First-principles data

Calculations on diffusion of the Zn_Cu-Va_Cu complex in Cu (path: the lowest for long-range travel) with PBEsol (remark: a rival form or path lies close; this method missed its lab check) yield a lowest eigenvalue of the saddle-point elastic dipole tensor relative to the orientation-averaged ground state (positive for lattice expansion) of -0.8 eV, a ΔP_2 (ΔP_1 ≤ ΔP_2 ≤ ΔP_3), principal values of the saddle-point elastic dipole minus the orientation-averaged ground-state dipole, positive = expansive of -0.1 eV and a max. principal value of the migration dipole tensor, transition state minus orientational average of the ground state (> 0 for expansion) of 5.8 eV.
Calculations on 2D SnTe (monolayer, SnS prototype) (coherent single-domain switching under +4% biaxial strain, lattice vectors fixed) with r2SCAN+rVV10 (remark: not checked against measurements) yield an energy barrier ΔE for ferroelectric switching of 37.53 meV per 4-atom cell.
Calculations on the reaction [C2H5O]* + Mo(cht)(CO)3 → [C2H5O]Mo(cht)(CO)2* + CO (Mo(cht)(CO)3 = tricarbonyl(cycloheptatriene)molybdenum) at a full inhibitor layer of ethanol (bound by EtOH + OH* → C2H5O* + H2O; 5.4 per nm²), less one molecule per cell, on amorphous Al2O3 with 7.2 OH per nm² (1.11 nm² cell, gas at 10 Pa) with transition-state theory on r2SCAN+rVV10 (remark: not checked against measurements; a spectator ligand has slipped on or left its metal; from a constrained structure, not a true saddle; one patch of a glass that a learned potential made; the slab has a lower form; with estimated vibrations) yield an E_a(from adsorbed state, 250 °C) in the Arrhenius rate law of 1.45 eV, a log10 of the pre-exponential factor for the reaction from the adsorbed state in s⁻¹ at 250 °C of 13.1, a common logarithm of the forward reaction rate coefficient (per second, from the adsorbed state) at 250 °C of -0.8, a log10 of the reverse rate constant in s⁻¹ at 250 °C of 10.0 and a log10 of the probability of reaction per gas-surface collision at 250 °C of -11.3.
With HSE06 on r2SCAN geometries, we obtain for Cd_In at the ISF on the (111) plane in InP (space group F-43m, cubic) (defect charge of -1) (remark: not checked against measurements) a dopant segregation energy at the site closest to the fault plane, taken from the side of the polar fault with the lower dopant energy, negative values meaning segregation is favored of 0.019 eV and a dopant segregation energy at the most favorable site near the fault, taken from the side of the polar fault with the lower dopant energy, negative values meaning segregation is favored of -0.001 eV.